Computed values

Compound & Space group & System & Method & Change of the net moment by a vacancy [μB] \\
\hline
Ti2WO6 & P2_1/c & neutral O-site vacancy & DFT (r2SCAN) & 0.00 \\
Ba2Sc2O5 & Ima2 & neutral O-site vacancy & DFT (r2SCAN) & 0.00 \\